ZnNiFe4O8 (zinc nickel iron oxide) (R3m) was studied in r²SCAN+U, where its mean Bader charge on zinc atoms equals 1.35 e, its mean Bader charge on nickel atoms equals 1.34 e, its mean Bader charge on iron atoms equals 1.91 e and its mean Bader charge on oxygen atoms equals -1.29 e.
TaCr2Si6 (tantalum chromium silicide) (C222) was studied in r2SCAN meta-GGA, where its mean Bader charge on tantalum atoms equals 0.80 e, its mean Bader charge on chromium atoms equals 0.53 e and its mean Bader charge on silicon atoms equals -0.31 e.